Computed values

When LaPtSi [No. 109] is calculated with r²SCAN, the DOS at the Fermi level (SOC included) is 0.61 per eV per atom and the cohesive energy Ec including the spin-orbit interaction is 5.79 eV atom⁻¹.

When Ca3Ce2HfP6 [No. 12] is calculated with r²SCAN, the computed direct gap Eg,dir with spin-orbit coupling included is 0.72 eV.

We ran r²SCAN on BaGd2O4 [Fd-3m] and found that its bulk modulus B0 is 107 GPa.

When Mg3Cu2Zn2P4 [No. 164] is calculated with r²SCAN, the first-neighbor distance r(Cu–P) is 2.26 Å, the first-neighbor distance r(Zn–P) is 2.39 Å and the first-neighbor distance r(Mg–P) is 2.76 Å.

We ran r²SCAN on YRu2RhC [P4/mmm] and found that its Re εr at 633 nm wavelength is 11 and its imaginary relative permittivity (2nk) at 633 nm is 19.

We ran r2SCAN+rVV10 on hexagonal perovskite CsCdCl3 and found that its average QTAIM charge of Cs is 0.88 e, its average QTAIM charge of Cd is 1.22 e and its average QTAIM charge of Cl is -0.70 e.

When Gd2Zr2O7 [C2/m] is calculated with r²SCAN, the elastic modulus c44 is 16.6 GPa, the elastic modulus c55 is 45.1 GPa, the elastic modulus c66 is 35.5 GPa, the elastic modulus c15 is -15.9 GPa, the elastic modulus c25 is 30.7 GPa and the elastic modulus c35 is 4.2 GPa.

We ran r²SCAN on Ir2ZnSn2 [No. 164] and found that its DOS at the Fermi level (SOC included) is 0.37 per eV per atom.

When Cu2GaSe3 [No. 9] is calculated with r²SCAN, the band center ε_4p − EF of occupied Se states is -3.41 eV.

When TaW [No. 65] is calculated with r²SCAN, the CIE L* is 79, the CIELAB a* is 1, the CIELAB b* is 3 and the metric chroma C*ab is 3.

We ran HSE06 on ZnBeSe2 [P-4m2] and found that its computed direct band gap is 3.51 eV, its computed Eg (with SOC) is 3.36 eV and its computed direct gap Eg,dir with spin-orbit coupling included is 3.36 eV.

We ran r²SCAN on Ag3MgF6 [No. 14] and found that its elastic modulus c46 is 7.9 GPa.